DFT results

At the PBEsol on HSE06 geometries level, a C substitutional on O paired with a Ti substitutional on Zr in monoclinic zirconium(IV) oxide (charge -1, spin 1/2, on the O site with 4 Zr at a mean 2.21 Å, about C1 symmetry, nucleus: Zr with 6 O at 2.04 to 2.32 Å and 1 C at 2.26 Å, 2.26 Å from the atom with the most spin) (remark: not checked against measurements; this charge is never the stable one) shows a quadrupole coupling eQVzz/h of ⁹¹Zr of -25.3 MHz.